NiBaGe, thin (001)-oriented layer, ≈8-Å-thick layer with the outermost Ge substituted by Sn, indices in the ordered crystal's lattice basis | WC | work function 3.89 eV
CoUBa2O6 (Fm-3m), point defect In(Co), site fraction 1/4 | DFT-PBEsol (remark: doubtful) | DOS near EF (about ±0.4 eV) 0.521 states/eV per atom | spin polarization near the Fermi level -49.85 %
AlGaNAs (P2221) | MS-PBEl | DOS near EF (about ±0.4 eV) 0.158 states/eV per atom
Pt2ThSi2 (Fmmm) | r²SCAN+SOC | bulk modulus B0 170 GPa